Simulation summary

When the Sb_As defect (site 6 of 8) in InAl3B4As8 (No. 8) (sublattice concentration 1/24) is calculated with r2SCAN+SOC (remark: doubtful: it includes the strain energy of another functional's geometry), the substitution energy is 0.19 eV.

When Be2ZnCd2SSe4 (No. 8) is calculated with PET-OMat-S (machine-learned potential), the transverse speed of sound in a polycrystal is 2.362 km/s and the elastic Debye temperature is 278.4 K.

We ran r²SCAN on FeGe2 (No. 136) and found that its elastic constant C44 is 82.04 GPa and its Poisson's ratio (Hill average) is 0.268.

When the Si_Sb defect in filled skutterudite CaFe4Sb12 (sublattice concentration 1/24) is calculated with PBEsol, the substitution energy is 0.73 eV.

When LaRhSiN (P4/nmm) is calculated with SevenNet-l3i5 (machine-learned potential) (remark: without LO-TO splitting), the highest zone-center phonon is 661 cm-1.

When the Hf_Nb defect in TiTa6Nb2 (No. 164) (sublattice concentration 1/8) is calculated with HISS, the density of states within about 0.4 eV of the Fermi level is 0.992 states/eV per atom.

When a sheet of TaWS4 (Pmmn) (2 layers) is calculated with r2SCAN+D3(BJ), the work function is 6.03 eV.

When AlGeO3 (No. 162) is calculated with HSE06, the computed smallest direct gap is 5.031 eV and the hole mass (harmonic mean over directions) is 0.629 m_e.

When the Cr_Mn defect (next to 4 Fe, 4 Mn and 4 Ni) in Mn3Fe3PtNi (No. 99) (sublattice concentration 1/12) is calculated with r²SCAN (remark: doubtful), the density of states within about 0.4 eV of the Fermi level is 0.567 states/eV per atom, the spin polarisation near the Fermi level is -57.97 %, the net spin moment of the cell is 50.72 μB and the largest spin moment on one atom is 3.847 μB.

We ran Stillinger-Weber (force field) on CdZn4Se4Te (No. 119) and found that its bulk modulus is 67 GPa.

When wurtz-stannite AgCd2GaSe4 (No. 31) is calculated with PBEsol, the electron effective mass is 0.05 m_e.

We ran DD-r2SCANH on Ca2MgPAs (No. 36) and found that its computed band gap is 2.32 eV.

We ran HSEsol on the (001) surface of Ag4Zn (No. 12) (9.0 Å thick film) and found that its computed band gap is 0.00 eV.

When the (11-20) surface of BaTiF6 (No. 166) (3.7 Å thick film) is calculated with HISS+SOC (remark: doubtful: it includes the strain energy of another functional's geometry), the surface energy is 0.25 J/m2.

When the Vac_Ti× defect (site 1 of 2) in ScTi2VO6 (No. 146) (40-atom supercell) is calculated with HSE06, the net spin moment of the cell is 12 μB and the largest spin moment on one atom is 2.206 μB.

We ran r2SCAN+rVV10 on the Sb_Se defect in W3Se2Te4 (No. 187) (sublattice concentration 1/8) and found that its substitution energy is 1.90 eV.

When the (010) surface of BaCuBiSe3 (No. 11) (8.3 Å thick film) is calculated with PBEsol, the electron affinity is 3.38 eV.

When the (100) surface of RbMgSb (No. 129) (21.8 Å thick film) is calculated with WC, the ionization potential is 3.36 eV.

We ran SevenNet-0 (machine-learned potential) on PdAuIn (No. 166) and found that its lowest optical phonon at the zone centre (negative if imaginary) is 47.07 cm⁻¹.

When the V_S× defect in TiCu3S4 (No. 121) (32-atom supercell) is calculated with HSEsol, the density of states within about 0.4 eV of the Fermi level is 0.474 states/eV per atom.

When a neutral Ni-on-Cu antisite in PtNiCu2 (I4/mmm) (32-atom cell, from the pure elements) is calculated with PET-OMat-S (machine-learned potential), the formation energy is 0.02 eV.

We ran PET-OMat-S (machine-learned potential) on the As_Si defect (site 1 of 3) in Fe4TiSi3 (No. 123) (sublattice concentration 1/12) and found that its substitution energy is 1.83 eV.

When the (11-20) surface of Zr2Ti2C3N (No. 166) (4.7 Å thick film) is calculated with r²SCAN, the mean distance to the nearest neighbour is 2.152 Å, the distance between the film's outermost nuclei is 3.228 Å and the shortest distance between two atoms is 2.039 Å.

We ran PBEsol on TaNb6Co6 (No. 166) and found that its bulk modulus is 234 GPa.